Computed values

r2SCAN with semicore states run on a-InGaZnO4 at a low density of 4.75 g/cm³, O atom (bonded to 2 In, 1 Ga and 1 Zn at 1.87 to 2.30 Å), quenched structure 2, no defects (remark: such values missed their lab check; a learned potential made the glass) finished: quadrupole coupling C_Q of ¹⁷O = -2.32 MHz